First-principles data

Compound, System, Method, Remark, Result
H/Si(001)-(2×1), "reaction PH3(g) + H* → PH2* + H2(g) (exchange with a surface group; the two bonds swap partners) at a surface Ge atom next to Si, lateral cell area of 2.36 nm²", transition-state theory on ωB97M-V//r2SCAN+rVV10 with a CCSD(T) cluster correction, not checked against measurements, "log10 r (r in s⁻¹ per free site), from the gas phase at 1 Torr and 400 °C -14.1; log10 r (r in s⁻¹ per free site), from the gas phase at 1 Torr and 600 °C -10.0; log10 r (r in s⁻¹ per free site), from the gas phase at 1 Torr and 800 °C -7.5; log10 r (r in s⁻¹ per free site), from the gas phase at 1 Torr and 1000 °C -5.7; log10 k_ads→TS (k in s⁻¹) at 400 °C -6.4; log10 k_ads→TS (k in s⁻¹) at 600 °C -2.1"
"hydrogen-passivated (2×1) reconstruction of the silicon (001) surface, outside the reaction site", "reaction H2S(g) → SH* + H* (dissociative adsorption) at the two atoms of one dimer (bare Si and bare Si), lateral cell area of 2.36 nm²", transition-state theory on r2SCAN+rVV10, this method missed its lab check on barriers, "log10 r (r in s⁻¹ per free site), from the gas phase at 1 Torr and 1000 °C 4.7"
α-cristobalite SiO2(101) with 4.9 Q3 silanols per nm², "etch step (*O)3Si(OH) + SF4(g) → (*O)3SiF + SF3(OH)(g) (SF4 replacing OH), A = 1.63 nm² per surface cell", transition-state theory on ωB97M-V//r2SCAN+rVV10, r2SCAN+rVV10 missed its lab check on barriers, "log10 r (r in s⁻¹ per free site) from the gas phase at 1 Torr, 25 °C -10.2; log10 r (r in s⁻¹ per free site) from the gas phase at 1 Torr, 250 °C -5.7; log10 r (r in s⁻¹ per free site) from the gas phase at 1 Torr, 600 °C -3.2; log10 k_ads→TS (s⁻¹) at 25 °C, adsorbed state as reactant -6.4; log10 k_ads→TS (s⁻¹) at 250 °C, adsorbed state as reactant 1.0; log10 k_ads→TS (s⁻¹) at 600 °C, adsorbed state as reactant 4.9"
"NH2/NH-terminated β-Si3N4(0001) (6.0 NH2/nm², 6.0 NH/nm²)", "etch step (*N)2(*NH)Si(OH) + HF(g) → (*N)2SiF(OH)···*NH2 (HF adding across the Si-N back bond (to *NH)), 1.50 nm² slab model", transition-state theory on r2SCAN+rVV10, this method missed its lab check on barriers; a higher saddle may lie on the way, log₁₀ of the barrier-crossing rate (s⁻¹ per free site) from the gas phase at 250 °C and 1 Torr -3.5; log₁₀ of the barrier-crossing rate (s⁻¹ per free site) from the gas phase at 600 °C and 1 Torr -1.1; log10 of the elementary-step rate constant in s⁻¹ from the adsorbed state at T = 25 °C -9.8; log10 of the elementary-step rate constant in s⁻¹ from the adsorbed state at T = 250 °C -0.4; log10 of the elementary-step rate constant in s⁻¹ from the adsorbed state at T = 600 °C 4.6
clean monoclinic HfO2(001) surface, "etch step SF6(g) → 2 F (each on 2 Hf) + SF4 (on 1 O) (SF6 breaking its S-F bond), A = 1.06 nm² per surface cell", transition-state theory on rev-vdW-DF2//r2SCAN+rVV10, "not checked against measurements; the surface is metastable, as it has a lower form", "log10 r (r in s⁻¹ per free site) from the gas phase at 1 Torr, 25 °C -6.9; log10 r (r in s⁻¹ per free site) from the gas phase at 1 Torr, 250 °C -2.4; log10 r (r in s⁻¹ per free site) from the gas phase at 1 Torr, 600 °C 0.2; log10 k_ads→TS (s⁻¹) at 25 °C, adsorbed state as reactant 0.5; log10 k_ads→TS (s⁻¹) at 250 °C, adsorbed state as reactant 6.2"
clean Si(001)-(2×1) with one C atom in the nearest equivalent top-layer site not bonded to the reaction site, "reaction SiH2Cl2(g) → SiHCl2* + H* (dissociative adsorption) at the two atoms of one dimer (bare Si and bare Si), lateral cell area of 2.36 nm²", transition-state theory on rev-vdW-DF2//r2SCAN+rVV10, r2SCAN+rVV10 missed its lab check on barriers, "log10 r (r in s⁻¹ per free site), from the gas phase at 1 Torr and 400 °C 2.0; log10 r (r in s⁻¹ per free site), from the gas phase at 1 Torr and 600 °C 1.9; log10 r (r in s⁻¹ per free site), from the gas phase at 1 Torr and 800 °C 1.9; log10 r (r in s⁻¹ per free site), from the gas phase at 1 Torr and 1000 °C 1.9; log10 k_ads→TS (k in s⁻¹) at 400 °C 9.7; log10 k_ads→TS (k in s⁻¹) at 600 °C 10.2"
2×1-reconstructed clean Ge(001) surface at −3.0% biaxial in-plane strain, "reaction Si2H6(g) → Si2H5* + H* (dissociative adsorption) at the two atoms of one dimer (bare Ge and bare Ge), lateral cell area of 2.41 nm²", transition-state theory on RPBE//r2SCAN+rVV10, r2SCAN+rVV10 missed its lab check on barriers, "log10 r (r in s⁻¹ per free site), from the gas phase at 1 Torr and 300 °C -6.1; log10 r (r in s⁻¹ per free site), from the gas phase at 1 Torr and 400 °C -5.0; log10 r (r in s⁻¹ per free site), from the gas phase at 1 Torr and 500 °C -4.1"